Simulation summary

1. SiO<sub>2</sub>/Si<sub>0.75</sub>Ge<sub>0.25</sub>(110) strained to Si, Si dangling bond (backed by three Si, a centre of the Pb family) near the interface, 1.0 Å into the Si0.75Ge0.25 from interface 1: TASK (remark: one site in one model; one charge is only metastable; the same calculation in HSE06 failed its lab check on Si and SiC) transition level above valence band of Si0.75Ge0.25 (+1/0) -0.45 eV